DFT results

We ran PBEsol on TaV2NbSi4 in Pmmm and found that its density of states within about 0.2 eV of the Fermi level is 0.624 states/eV per atom.